First-principles data

Task: estimate the HSE06 ΔSCF on r2SCAN geometries result for an In atom (neighbours O at 2.10, 2.13, 2.14, 2.20 and 2.31 Å; nearest metal Ga at 3.01 Å; 2.21 Å from the defect) at an O vacancy (charge +2; the missing O was bonded to 1 In and 2 Ga; nearest metals In at 2.2 Å, Ga at 3.0 Å, Ga at 3.0 Å, Zn at 3.1 Å and Ga at 3.4 Å) in amorphous InGaZnO_x (In/Ga/Zn molar ratio 1/1/2) (remark: not checked against measurements; a learned potential made the glass; without the cell's charged background, about 0.2 eV higher per unit of positive charge).
Answer: core-level In 3d binding-energy shift (relative to its element's mean in the defect-free film) 0.47 eV

Task: estimate the r2SCAN+rVV10 result for the etch step *IrO + *O → IrO2(g) (the Ir is an adatom, and takes O from the terrace) on Ir(111) whose terrace holds 8.8 O atoms per nm² (cell area 1.02 nm²) (remark: the open-shell product is less sure).
Answer: zero-point correction to the reaction energy (to the separated products) -0.06 eV

Task: estimate the HSE06 (relaxed in HSE06) result for F_O in amorphous Ga-Zn oxide (Ga:Zn = 1:2) (O site, d(Ga–O) = 1.83, 1.85 Å and d(Zn–O) = 1.99 Å in the defect-free cell) (remark: a learned potential made the glass; not checked against measurements; one site in one model).
Answer: reaction energy of filling the O vacancy (negative if favourable) (from ½F2, charge 0 when empty and +1 when filled, Fermi level at the conduction band minimum) -3.80 eV and reaction energy of filling the O vacancy (negative if favourable) (from ½F2, charge +2 when empty and +1 when filled, Fermi level at the conduction band minimum) -5.41 eV

Q: What does hybrid DFT (HSE06) give for Ge substituting for Zn (Ge$_{Zn}$) in dizinc stannate (space group #91) (4a site, CN = 6 (O), d$_{avg}$ = 2.13 Å) (remark: a further charge may be stable; a lower state may be missing)?
A: The highest stable charge is 2 e and the lowest stable charge is 0.00 e.

Q: What does r2SCAN on r2SCAN+rVV10 geometries give for Be substituting for Al at the 180° domain wall on (10$\bar{1}$0) in wurtzite AlN (inversion domain boundary of zigzag IDB* type, charge state -1, wall area per defect 93 Å², wall advancing as a flat plane) (remark: not checked against measurements; uncorrected for its images' field, which can attract the wall)?
A: The barrier for the wall to step through the defect (easier direction) is 2.764 eV, the barrier for the wall to step through the defect (harder direction) is 2.963 eV, the highest overall climb for the wall to pass the defect (easier direction) is 3.270 eV and the highest overall climb for the wall to pass the defect (harder direction) is 3.270 eV.

Task: estimate the CCSD(T)//PBE0-D3(BJ) result for the gas-phase reaction Ti(NEtMe)(OMe)3 → Ti(OMe)3 + NEtMe (remark: not checked against measurements).
Answer: bond dissociation enthalpy at 298 K 303.6 kJ/mol

Task: estimate the PBEsol ΔSCF on r2SCAN+rVV10 geometries result for a surface Ru atom (bonded to 9 Ru, and to C of the adsorbate; level with the adsorbate-free surface's top heavy atom; one of 2 alike) beside intact adsorbed hexafluorobutadiene on clean Ru(0001) (coverage 0.99 × 10¹⁴ cm⁻²) (remark: its lab check passed, but had no case like this).
Answer: core-level Ru 3d5/2 binding energy (from the Fermi level, calibrated to one measured line) 279.67 eV and core-level Ru 3d5/2 binding-energy shift (relative to the substrate's own line) -0.33 eV

Q: What does HISS give for a near-interface C dangling bond with three Si neighbours in SiO$_{2}$ on the polar 4H-SiC surfaces (0.8 Å into the 4H-SiC from interface 2, the C face, (000-1), of 4H-SiC against SiO2, total charge 0, reaction: C-H → bare C + H in a nearby bond) (remark: one path at one site in one model; the same calculation in HSE06 missed its lab check)?
A: The forward barrier is 3.85 eV, the reverse barrier is 0.43 eV and the reaction energy (final less initial state) is 3.42 eV.

Task: estimate the RPBE on rescaled r2SCAN geometries result for a freestanding nanowire (growth direction [110], diameter 0.48 nm) of ruthenium monosilicide (space group #221) (6 atoms/cell, cell formula Ru$_{3}$Si$_{3}$) (remark: not checked against measurements).
Answer: excess energy over the bulk crystal (0 K) 1.375 eV/atom and excess energy per nominal surface area (0 K) 2.08 J/m²

Task: estimate the scalar-relativistic r2SCAN result for the As + Se system (two neutral atoms in free space) (spin treatment: unrestricted, state: lowest found).
Answer: net number of unpaired spins (1.2 Å apart) 1, net number of unpaired spins (1.3 Å apart) 1, net number of unpaired spins (1.4 Å apart) 1, net number of unpaired spins (1.5 Å apart) 1, net number of unpaired spins (1.6 Å apart) 1 and net number of unpaired spins (1.8 Å apart) 1

Q: What does r2SCAN on HSE06 geometries give for La substituting for Zr (La$_{Zr}$) in hafnium zirconate (space group #7) (polar orthorhombic phase, Hf and Zr in alternate (001) planes, charge 0, spin 1/2, about C1 symmetry, nucleus: Zr with 7 O at 2.02 to 2.28 Å, 2.12 Å from the atom with the most spin) (remark: a lower, rearranged state exists; the isotropic part is numerically unsure by about 3 MHz; the isotropic part lacks core polarization; in a test radical the isotropic part was over 25% off the all-electron value)?
A: The isotropic ⁹¹Zr hyperfine coupling a is 12.9 MHz.

Task: estimate the RPBE result for Sn at a Σ = 5 (001) twist boundary in bcc Mo (A = 0.99 nm² per solute) (remark: only its sign in r2SCAN was checked against measurements).
Answer: Rice-Wang change in the work of separation per solute atom (negative if embrittling) (solute left where the cleavage finds it) -1.38 eV

Task: estimate the PBE0-D3(BJ) on r2SCAN+rVV10 geometries result for the reaction Si-C + NH3 → Si-NH2 + H-C of one molecule with one Si-C bond in hydrogenated amorphous silicon carbonitride (a-SiCN:H, 39 at.% H, Si$_{36}$N$_{22}$C$_{28}$H$_{54}$ cell) (one site chosen for a low-lying product: 1.89 Å bond, attacked Si with 1 H, 1 N and 2 C neighbors, leaving C with 1 H and 3 Si neighbors, angles to the bond 90°, 110° and 146°) (remark: the same calculation in r2SCAN+rVV10 missed its lab check on reaction energies; the glass is a bond-switching model).
Answer: reaction energy (from the free gas and the empty glass, negative if favourable) -1.52 eV

Q: What does DFT (r2SCAN) give for a Zn atom (bonded to 4 O; 2.82 Å from the defect) at an O vacancy (charge +2; the missing O was bonded to 1 In, 1 Ga and 1 Zn; nearest metals In at 2.6 Å, Zn at 2.7 Å, Zn at 2.8 Å, Ga at 2.9 Å and In at 3.1 Å) in InGaZnO$_{4}$ quenched into the amorphous state at 270 K ps⁻¹ (remark: such values missed their lab check; a learned potential made the glass; includes a lasting rearrangement of the glass)?
A: The quadrupole coupling C_Q of ⁶⁷Zn is 27.9 MHz and the field-gradient asymmetry η is 0.17.

Task: estimate the r2SCAN+rVV10 result for HfO$_{2}$:Tm (12.5 cat%) in the monoclinic P21/c phase with compensating V_O on 3.12% of sites (relaxed lattice parameters and positions (zero stress), one Hf$_{28}$Tm$_{4}$O$_{62}$ SQS, no configurational averaging) (remark: not checked against measurements).
Answer: Hill bulk modulus 192 GPa and Hill shear modulus 94 GPa

Q: What does HSE06-D3(BJ)//r2SCAN+rVV10 give for the reaction [C6H6N]* + MoO2Cl2 → Cl* + [C6H6N]MoO2Cl at a full inhibitor layer of aniline (bound by aniline + OH* → C6H6N* + H2O; 2.7 per nm²), less one molecule per cell, on amorphous TiO$_{2}$ surface bearing 4.1 OH groups per nm² (supercell area of 1.46 nm²) (remark: not checked against measurements; a higher saddle may lie on the way; an unconfirmed saddle; one patch of a glass that a learned potential made)?
A: The transition-state energy (relative to the separated reactants) is -1.01 eV and the activation barrier (from the adsorbed state) is 0.55 eV.

Q: What does r2SCAN on r2SCAN+rVV10 geometries give for an O atom (in C4H10AlO4; bonded to C and O; accepting an H bond from O) of the adsorbed product of the step O-AlMe(OiPr)* + O3 → O-Al(OiPr)(OOOMe)* (earlier: AlMe2(OiPr) monomer binds at O-H and loses Me as CH4) on α-cristobalite SiO2(101) with 4.9 single silanols per nm² (coverage 0.61 per nm²) (remark: the product may have lower forms)?
A: The Bader charge of O (ground state) is -0.66 e.

Task: estimate the r2SCAN-D4//ωB97X-D3(BJ) result for gaseous Rh(CO)4 (name: tetracarbonylrhodium) (remark: not checked against measurements).
Answer: vertical ionization energy 7.73 eV, adiabatic ionization energy 6.99 eV, vertical electron affinity 2.15 eV, adiabatic electron affinity 2.91 eV and anion vertical detachment energy 3.61 eV

Q: What does r2SCAN+rVV10 give for the etch step F2(g) → F (on a further H) + F (on the site's own Si), with the surface's Si-Si (the named bond) and Si-H parted, which frees HF (the first reaction of F2 near the Si-Si back bond of (*Si)(*SiH)2SiF) on slab of Si(110) whose top-layer atoms are each capped with one H (in-plane cell area of 1.25 nm²) (remark: this method missed its lab check on barriers; another bond may react more easily; no saddle was found)?
A: The activation barrier (from the start of the path) is 0.00 eV.

Q: What does DFT (r2SCAN) give for regular hafnium-oxygen bond near the interface of amorphous HfO$_{2}$ on amorphous InGaZn$_{4}$O$_{7}$ (1.7 Å into the amorphous HfO2 from interface 2, total charge 0, reaction: among the atoms of Hf-O + HF, a step that breaks In-F, Zn-F, Hf-O, Hf-O and O-H and forms Zn-O, O-H, Hf-F and Hf-F) (remark: one path at one site in one model; a more direct path may be much lower; may include a change elsewhere in the stack; not checked against measurements)?
A: The energy of the transition state relative to the neutral site alone and HF in the gas is 1.32 eV.

Task: estimate the ωB97M(2) with measured sublimation enthalpies and rev-vdW-DF2's formation energy of the solid result for the reaction 2 Ni(acac)2(g) + SiCl4(g) + 16 H2(g) → Ni2Si(s) + 10 C2H4(g) + 4 HCl(g) + 8 H2O(g) (acac: acetylacetonate) (remark: the same calculation in ωB97M-V missed its lab check).
Answer: reaction enthalpy at 298 K 3.16 eV

Q: What does DFT (r2SCAN) give for an O atom (bonded to 1 In and 2 Zn; to 1 In and 3 Zn without the defect; 3.49 Å from the defect) at an O vacancy (charge 0; the missing O was bonded to 1 In and 4 Zn; nearest metals Zn at 1.7 Å, Zn at 1.7 Å, In at 2.3 Å, Zn at 2.3 Å and Zn at 2.4 Å) in amorphous InZnO_x (In/Zn = 1/5) (remark: such values missed their lab check; a learned potential made the glass; it may ionize in a larger cell; the sign means little, as η is near 1)?
A: The quadrupole coupling C_Q of ¹⁷O is 3.77 MHz and the field-gradient asymmetry η is 0.93.

Q: What does DFT (r2SCAN) give for polar orthorhombic (space group No. 29) Hf$_{0.5}$Zr$_{0.5}$O$_{2}$ co-substituted with La (3.12% of cation sites) and Gd (3.12% of cation sites) plus compensating O-site vacancies (1.56% of O sites) (relaxed lattice parameters and positions (zero stress), one Hf$_{15}$Zr$_{15}$LaGdO$_{63}$ SQS, no configurational averaging) (remark: not checked against measurements)?
A: The mean optical permittivity is 4.83.

Q: What does r2SCAN+rVV10 give for the reaction Si-C + NH3 → Si-NH2 + H-C of one molecule with one Si-C bond in a-SiBCN containing 8 at.% H (Si$_{28}$B$_{24}$N$_{54}$C$_{8}$H$_{10}$ cell) (one representative bond, no molecule present yet, d(Si–C) = 1.82 Å, attacked Si bound to 3 N + 1 C, leaving C to 2 B + 2 Si, angles to the bond at C = 104°, 111°, 119°) (remark: the glass is a bond-switching model)?
A: The Bader charge of the attacked Si is 3.03 e and the Bader charge of the leaving C is -2.74 e.

Q: What does r2SCAN ΔSCF give for the F–vacancy complex (F$_{O}$–V$_{O}$) in cubic indium sesquioxide (charge +1, atom: O with 4 In at 2.13 to 2.27 Å, 2.7 Å from the defect) (remark: such values missed their lab check)?
A: The core-level O 1s binding-energy shift (relative to the perfect crystal) is 0.43 eV, the initial-state part of the O 1s shift (relative to the perfect crystal) is 0.80 eV and the final-state (screening) part of the O 1s shift (relative to the perfect crystal) is -0.37 eV.

Q: What does HSE06 + Boltzmann transport with a constant mean free path give for LaPt (space group #63) (r2SCAN cell and atomic positions, with b > c > a) (remark: the same calculation in r2SCAN missed its lab check)?
A: The apparent carrier density from the size of the mean Hall coefficient at 295 K is 11.0 ×10²² cm⁻³ and the Hall mobility at 295 K per nm of mean free path is 0.488 cm²/(V s).

Task: estimate the transition-state theory on rev-vdW-DF2//r2SCAN+rVV10 (no better than guessing on published processes) result for the initial uptake of tetrakis(tert-butoxo)hafnium after the inhibitor bis(dimethylamino)dimethylsilane (100 Pa; a layer with a one-molecule gap in each cell wherever it stays) on bare Cu(111) surface relative to amorphous SiO$_{2}$ with 4.1 OH nm⁻² (precursor gas at 10 Pa) (remark: this method missed its lab check on sticking probabilities; first steps on ideal surfaces, not a film's selectivity; one patch of a glass that a learned potential made; the slab has a lower form; this approach missed its lab check on selectivity; uptake on SiO2 may be too high).
Answer: log10 of the uptake rate on Cu(111) over that on SiO2 (150 °C) 2.2

Task: estimate the optB88-vdW//rev-vdW-DF2 result for trimolybdenum silicide(210) (space group #223) (outer planes as cut: Si/Mo/Mo4Si/Mo at depths of 0.0/0.5/1.1/1.6 Å) (remark: not checked against measurements).
Answer: surface energy (at mid-range chemical potentials) 2.58 J/m²

Task: estimate the ωB97M-V//ωB97X-D3(BJ) result for gaseous ZnMe(NC4H8) (name: methyl(pyrrolidino)zinc).
Answer: change in the cation's energy on relaxing from the neutral's geometry -0.38 eV

Task: estimate the ωB97M-V//ωB97X-D3(BJ) result for the gas-phase dissociative electron attachment e⁻ + SiH2(NEt2) → SiH(NEt2)⁻ + H (remark: not checked against measurements).
Answer: thermochemical threshold energy at 0 K 2.03 eV

Task: estimate the CCSD(T)//ωB97X-D3(BJ) result for gaseous CHBrI (name: bromoiodomethyl radical).
Answer: adiabatic ionization energy 7.90 eV

Q: What does B2GP-PLYP-D3(BJ)//ωB97X-D3(BJ) give for the gas-phase ion-pair formation e⁻ + Rh(C5Me5)(CO) → Rh(CO)⁻ + C5Me5⁺ + e⁻ (remark: not checked against measurements; a ground state's spin is unsure)?
A: The thermochemical threshold energy at 0 K is 8.44 eV.